DFT results

At the the study of adsorption in HSE06+D4 (starting from r2SCAN's structures) level, the (111) surface plane of Cu3Au-type PtCu₃ shows an adsorption energy of S by HSE06+D4 of -1.22 eV.
At the the study of adsorption in HSE06+D4 (starting from r2SCAN's structures) level, the (010) surface plane of ZrSi2-type HfGe₂ shows an adsorption energy of S by HSE06+D4 of -1.44 eV.
According to the study of adsorption in HSE06+D4 (starting from r2SCAN's structures), the (111) surface plane of L12 Cu₃Au has an adsorption energy of S by HSE06+D4 of -1.32 eV.
At the the study of adsorption in HSE06+D4 (starting from r2SCAN's structures) level, the (103) surface plane of tetragonal Lu₂Cu₃Ga₅ in P-4m2 (remark: on one of two sides that nearly tie) shows an adsorption energy of S by HSE06+D4 of -2.44 eV.
According to the study of adsorption in HSE06+D4 (starting from r2SCAN's structures), the (001) surface of epsilon1-Cu3Ge in Pmmn has an adsorption energy of S by HSE06+D4 of -0.95 eV.
At the the study of adsorption in HSE06+D4 (starting from r2SCAN's structures) level, the (001) surface plane of stannite-type Cu₂ZnSiTe₄ shows an adsorption energy of S by HSE06+D4 of 0.52 eV.
At the the study of adsorption in HSE06+D4 (starting from r2SCAN's structures) level, the (110) surface of SrCu2Al3 in Cmcm shows an adsorption energy of S by HSE06+D4 of -2.26 eV.
At the the study of adsorption in HSE06+D4 (starting from r2SCAN's structures) level, the (001) surface plane of orthorhombic MgCuGa in Amm2 (remark: on one of two sides that nearly tie) shows an adsorption energy of S by HSE06+D4 of -2.00 eV.